Formula  Space group  System  Functional  Work function φ [eV]
CaNi₂Si₂  I4/mmm  (100) facet, t_film = 5.9 Å  DFT (PBEsol)  3.91
MgZrRuIn  P4mm  (110) facet, t_film = 11.6 Å  MS2  4.16